VO2F·H2O (P1) / DFT-HSE06 / theoretical minimum direct energy gap: 4.00 eV
Sr5Co2N4 (strontium cobalt nitride) (P4/ncc) / DFT-r2SCAN / B0: 58 GPa
Sr2Pd6Si (strontium palladium silicide) (R-3m), (0001) slab / DFT-r2SCAN / WF: 4.34 eV
TlAgCdTe2 (thallium silver cadmium telluride) (Pnma), (001) slab / the study of adsorption in HSE06 (starting from r²SCAN+rVV10's structures) / energy of sulfur adsorption with the Heyd–Scuseria–Ernzerhof (HSE06) functional: 0.74 eV